Er5BS4 in I4/m was studied in r2SCAN with the coupling to phonons, where its Sommerfeld coefficient γ in r2SCAN, with any correction for spin-orbit coupling equals 7.92 mJ/(mol K²).
Within Meep, on r2SCAN+rVV10, trigonal bismuth monotelluride (BiTe) in P-3m1, no. 164 is found to have a wire-grid extinction ratio at 193 nm of 10.2 dB and a wire-grid transmittance at 193 nm of 24 %.
rhombohedral AlGeTe3 in R-3, no. 148 was studied in DFT-r2SCAN, where its density equals 5.17 g/cm³, its energy above competing phases equals 3 meV/atom and its cohesive energy equals 3.16 eV/atom.
orthorhombic Li-Ca-In compound LiCa3In in Cmcm, no. 63 was studied in r2SCAN, from the optical spectrum, where its plasma energy of the free electrons equals 2.76 eV.
Within DFT-r2SCAN, monoclinic HfTi5N6 (hafnium titanium nitride) in C2/m, no. 12 is found to have a bulk modulus of 287 GPa.
a (010)-oriented triclinic ErMoO4Br surface in P-1, no. 2 was studied in DFT-r2SCAN, where its surface energy equals 0.41 J/m².
Within DFT-HSE06, monoclinic NaTa3O8 (sodium tantalum oxide) in P21/c, no. 14 (temperature: 300) is found to have a lattice thermal conductivity along c at 300 K by the Boltzmann equation in HSE06 of 2.69 W/(m K).
Sc3Ni4Ge4 in Immm was studied in DFT-r2SCAN, where its bulk modulus equals 140 GPa.
Within DFT-r2SCAN, orthorhombic Pt3Si is found to have a shear modulus of 49 GPa and a Young's modulus of 136 GPa.
triclinic Li5Fe3As2O10 in P1, no. 1 was studied in r2SCAN+U, where its largest atomic moment equals 3.44 μB, its magnetisation equals 0.00 T and its lead of parallel spins over the best other order equals -20 meV per magnetic atom.
Within r2SCAN+rVV10, the (10-11) surface of NaCd4P3 in R-3m is found to have a surface energy of 0.69 J/m².
MoSeS in P-3m1 was studied in r2SCAN+rVV10, where its bulk modulus equals 51 GPa.
Within DFT-r2SCAN, spinel CdRh2O4 (carriers: electrons, per-atom: 0.1) is found to have a superconducting temperature with 0.1 electrons per atom in r2SCAN of 0.6 K, a superconducting temperature by anisotropic theory with 0.1 electrons per atom in r2SCAN of 0.6 K, an electron-phonon coupling λ with 0.1 electrons per atom in r2SCAN of 0.39 and a logarithmic mean energy of the phonons that couple with 0.1 electrons per atom in r2SCAN of 20.7 meV.
monoclinic Pt2TlSb3 (platinum thallium antimonide) in Pm, no. 6 was studied in DFT-r2SCAN, where its ratio of the second-greatest to the greatest of the three principal plasma energies equals 0.87, its share of sunlight that a flat surface absorbs equals 41 %, its transmittance of daylight through a film 200 nm thick equals 0.00 %, its plasmonic quality −ε1/ε2 at 555 nm equals 0.05, its reflectance at 555 nm equals 57 % and its contrast of the reflectance between polarisations at 555 nm equals 10 points.
Within Boltzmann equation in r2SCAN, hexagonal MgMoN2 (magnesium molybdenum nitride) in P63/mmc, no. 194 is found to have a share of the lattice thermal conductivity that is tunnelling between modes at 300 K by the Boltzmann equation in r2SCAN of 0.25 %, a ratio of the best direction's lattice thermal conductivity to the worst's at 300 K by the Boltzmann equation in r2SCAN of 2.20, a lattice thermal conductivity in its worst direction at 300 K by the Boltzmann equation in r2SCAN of 30.50 W/(m K), a mean width of the phonons, as a share of their frequency, at 300 K by the Boltzmann equation in r2SCAN of 0.42 %, a mean lattice thermal conductivity at 300 K by the Boltzmann equation in r2SCAN of 55.00 W/(m K) and a mean lattice thermal conductivity in r2SCAN at 300 K in grains of 20 nm of 13.6 W/(m K).
orthorhombic ordered Mg0.75Zn0.25S in Pmn21, no. 31 was studied in G₀W₀@r2SCAN (with r2SCAN's spin-orbit coupling added), where its calculated least direct gap by G0W0 with spin-orbit coupling equals 5.09 eV and its calculated excess of the least direct gap over the band gap by G0W0 with spin-orbit coupling equals 0.00 eV.
La2PtO4 in I4/mmm was studied in r2SCAN+rVV10, where its energy of formation equals -2.82 eV per atom.
Within DFT-HSE06, monoclinic Sr2W2N5 (strontium tungsten nitride) in C2/m, no. 12 is found to have a calculated band gap of 0.88 eV.
Within r2SCAN+U, monoclinic AgMn(PO4)2 in P21/c, no. 14 is found to have a calculated least direct gap of 0.81 eV.
Within DFT (LDA), orthorhombic Sr-Ca-Rh compound Sr2CaRh in Cmcm, no. 63 is found to have a volume of 31.5 Å³ per atom.
Within HSE06, without spin-orbit coupling, orthorhombic Dy3GaO6 (dysprosium gallium oxide) in Cmc21, no. 36 (remark: 4f levels left out) is found to have a calculated band gap in the photodiode of 5.33 eV.
rhombohedral BaAl2O(BO3)2 in R32, no. 155 was studied in DFT-HSE06, where its static permittivity equals 5.7.
Within DFT-r2SCAN, the (101) facet of orthorhombic barium cuprate (BaCuO2) in Cmcm, no. 63 is found to have a surface energy of 0.59 J/m².
orthorhombic ordered Mg0.4Cd0.2Zn0.4Se in Imm2, no. 44 was studied in DFT-HSE06, where its calculated least direct gap equals 2.39 eV, its calculated band gap with spin-orbit coupling equals 2.31 eV, its density equals 4.46 g/cm³ and its energy above competing phases equals 12 meV/atom.